Calculated properties

1. bare Ru(0001), reaction Ru(acac)3 → C15H20O6Ru* + H* (by C-H scission; Ru(acac)3 = tris(acetylacetonato)ruthenium) at a full inhibitor layer of acetic acid (bound by AcOH → C2H3O2* + ½ H2; 7.6 per nm²), 1.57 nm² cell: r2SCAN+rVV10 (remark: the inhibitors move aside, over an unknown barrier) Bader charge of the reacting Ru atom at the transition state 0.06 e, Bader charge of the reacting C atom at the transition state -0.15 e, Bader charge of the reacting H atom at the transition state -0.03 e